Computed values

Calculations on α-silver gallate in R-3m with HSE06 yield a calculated energy band gap of 2.03 eV. In experiments on it, the band gap is 2.38 eV (α, delafossite).
With GGA-PBEsol, we obtain for Cs3YNb2O8 in P-3m1 a calculated energy band gap of 4.36 eV.
With HISS, we obtain for NiFBr in P21/m a calculated energy band gap of 4.15 eV.
Calculations on zinc monoxide with HSE06 yield a calculated energy band gap of 2.51 eV. In experiments on ZnO (P63mc), the band gap is 3.4 eV (298 K).
With GLLB-SC, we obtain for B4P2AsSb in Pmm2 (at 15 GPa) a calculated energy band gap of 0.89 eV.
With DD-RSH-CAM, we obtain for BaAu2HfSe3S in P1 (on the lattice of BaAg2HfSe3S) a calculated energy band gap of 1.39 eV.
With HSE12s, we obtain for Ga4As2BiP in I-4 a calculated energy band gap of 0.78 eV.
Calculations on FrYTe2 in P63/mmc (on the lattice of FrScTe2) with HSE06 yield a calculated energy band gap of 1.68 eV.
Calculations on HfNbRu2N4 in P3m1 with LDA yield a calculated energy band gap of 0.00 eV.
Calculations on Na3As in P63/mmc with GW (G0W0@PBE) yield a calculated energy band gap of 0.68 eV.
With rVV10, we obtain for ordered Zr3Se1.5S0.5 in Amm2 a calculated energy band gap of 0.00 eV.
With HSE06, we obtain for TiHgSe2 in R3m a calculated energy band gap of 0.00 eV.